First-principles data

Task: estimate the r2SCAN result for cobalt at the aluminum position (CoAl) in ordered In0.5Al0.5P in P-4m2 (remark: this charge state isn't settled).
Answer: shortest Co–P bond length, q = 0 2.28 Å and Co dopant offset from the lattice site at q = 0 0.01 Å